Simulation summary

am-SiO₂ with a surface OH concentration of 4.1 per nm², Al atom (bonded to H and 2 C, and to O of the surface) of intact adsorbed AlHMe2, coverage 0.69 × 10¹⁴ cm⁻²; r²SCAN ΔSCF on r²SCAN+rVV10 geometries (remark: its lab check passed, but had no case like this; one small patch, and a learned potential made the glass; the surface is metastable, as it has a lower form; its calibration, in a metal, may not carry over; at best metastable, as a reacted form is lower); Al 2p3/2 core-electron binding energy (CEBE) from the adsorbate-free substrate's vacuum level on a scale anchored to one measured line 78.17 eV
bare α-Al2O3(0001), surface Al atom (bonded to 3 O, and to C of the adsorbate; 0.4 Å above the adsorbate-free surface's top heavy atom) beside intact adsorbed pyrrole, coverage 0.73 per nm²; PBEsol ΔSCF on r²SCAN+rVV10 geometries (remark: its calibration, in a metal, may not carry over); Al 2p3/2 core-electron binding energy (CEBE) from the adsorbate-free substrate's vacuum level on a scale anchored to one measured line 78.23 eV
bare NiAl(110), surface Al atom (bonded to 6 Ni and 3 Al, and to O of the adsorbate; 0.2 Å above the adsorbate-free surface's top heavy atom) beside intact adsorbed Ti(OMe)4, coverage 1.08 per nm²; r²SCAN ΔSCF on r²SCAN+rVV10 geometries (remark: its lab check passed, but had no case like this; its calibration, in a metal, may not carry over); EB(Al 2p3/2) (EF = 0, calibrated to one experimental line) 72.76 eV
bare RuAl(110), surface Al atom (bonded to 6 Ru and 2 Al, and to F of the adsorbate; level with the adsorbate-free surface's top heavy atom; one of 2 alike) beside reacted CF3 (split into CF (on Ru) and 2 × F (on Al and Ru)), coverage 1.00 per nm²; PBEsol ΔSCF on r²SCAN+rVV10 geometries (remark: its lab check passed, but had no case like this; its calibration, in a metal, may not carry over; other products may be lower); EB(Al 2p3/2) (EF = 0, calibrated to one experimental line) 72.48 eV
clean Mo(110), Al atom (bonded to 2 C and Cl, and to 3 Mo of the surface) of intact adsorbed AlMe2Cl, coverage 0.89 × 10¹⁴ cm⁻²; r²SCAN ΔSCF on r²SCAN+rVV10 geometries (remark: its lab check passed, but had no case like this; its calibration, in a metal, may not carry over; at best metastable, as a reacted form is lower); EB(Al 2p3/2) (EF = 0, calibrated to one experimental line) 72.80 eV
AlN(0001), with three F for every four top Al atoms, surface Al atom (bonded to F and 3 N; 1.7 Å below the adsorbate-free surface's top heavy atom; one of 2 alike) beside intact adsorbed HfCl4, coverage 1.00 per nm²; HSE06 ΔSCF on r²SCAN+rVV10 geometries (remark: its lab check passed, but had no case like this; the slab has an unscreened polarization field; the slab's own field lowers the top's lines by roughly 0.55 eV against the substrate's; its calibration, in a metal, may not carry over; a bond of the surface opens); Al 2p3/2 core-electron binding energy (CEBE) from the adsorbate-free substrate's vacuum level on a scale anchored to one measured line 79.76 eV
clean Al(111), surface Al atom (bonded to 9 Al, and to N of the adsorbate; 0.3 Å above the adsorbate-free surface's top heavy atom) beside intact adsorbed aniline, coverage 0.91 × 10¹⁴ cm⁻²; r²SCAN ΔSCF on r²SCAN+rVV10 geometries (remark: its lab check passed, but had no case like this); EB(Al 2p3/2) (EF = 0, calibrated to one experimental line) 73.07 eV; Al 2p3/2 binding energy shift relative to the substrate peak 0.42 eV; initial-state contribution to the substrate-referenced aluminum 2p3/2 binding-energy shift 0.43 eV; Al 2p3/2 core-level shift from the substrate line (final-state part only) -0.01 eV
uncovered (111) face of CoSi₂ with a terminal silicon–cobalt–silicon trilayer, Al atom (in CH3Al; bonded to C, and to 3 Si and 3 Co of the surface) of reacted AlHMe2 (split into CH3Al (on Co and Si), H (on Co and Si) and CH3 (on Si)), coverage 0.91 × 10¹⁴ cm⁻²; r²SCAN ΔSCF on r²SCAN+rVV10 geometries (remark: its lab check passed, but had no case like this; its calibration, in a metal, may not carry over; other products may be lower); EB(Al 2p3/2) (EF = 0, calibrated to one experimental line) 72.64 eV
adsorbate-free β-Si₃N₄(101̄0), Al atom (in CH3Al; bonded to C, and to 3 N of the surface) of reacted AlMe2Cl (split into CH3Al (on N), CH3 (on Si) and Cl (on Si)), coverage 0.76 × 10¹⁴ cm⁻²; r²SCAN ΔSCF on r²SCAN+rVV10 geometries (remark: its lab check passed, but had no case like this; its calibration, in a metal, may not carry over; other products may be lower); Al 2p3/2 core-electron binding energy (CEBE) from the adsorbate-free substrate's vacuum level on a scale anchored to one measured line 79.59 eV
clean (100) surface of TiN, Al atom (bonded to 3 C, and to N of the surface) of intact adsorbed AlEt3, coverage 0.86 × 10¹⁴ cm⁻²; r²SCAN ΔSCF on r²SCAN+rVV10 geometries (remark: its lab check passed, but had no case like this; its calibration, in a metal, may not carry over; the hole is probably overscreened in this small cell); EB(Al 2p3/2) (EF = 0, calibrated to one experimental line) 73.43 eV
bare NiSi(010), in the setting Pnma, whose b is the shortest axis, Al atom (in C3H10AlN; bonded to H and N, and to Ni and Si of the surface) of reacted AlH3(NMe3) (split into C3H11AlN (on Ni and Si) and H (on Si)), coverage 0.89 per nm²; RPBE ΔSCF on r²SCAN+rVV10 geometries (remark: its lab check passed, but had no case like this; the thin slab distorts; the surface is metastable, as it has a lower form; its calibration, in a metal, may not carry over; other products may be lower); EB(Al 2p3/2) (EF = 0, calibrated to one experimental line) 73.58 eV
bare, unpassivated (001) surface of the C54 polymorph of TiSi₂, Al atom (bonded to 3 Cl, and to 2 Si and 2 Ti of the surface) of intact adsorbed AlCl3, coverage 0.64 × 10¹⁴ cm⁻²; RPBE ΔSCF on r²SCAN+rVV10 geometries (remark: its lab check passed, but had no case like this; the thin slab distorts; the surface is metastable, as it has a lower form; its calibration, in a metal, may not carry over; at best metastable, as a reacted form is lower; a bond of the surface opens); EB(Al 2p3/2) (EF = 0, calibrated to one experimental line) 74.28 eV
bare Ru(0001), Al atom (in CH3Al; bonded to C, and to 3 Ru of the surface) of reacted AlMe3 (split into CH3Al (on Ru) and 2 × CH3 (on Ru)), coverage 0.99 per nm²; PBEsol ΔSCF on r²SCAN+rVV10 geometries (remark: its lab check passed, but had no case like this; its calibration, in a metal, may not carry over; other products may be lower); EB(Al 2p3/2) (EF = 0, calibrated to one experimental line) 72.28 eV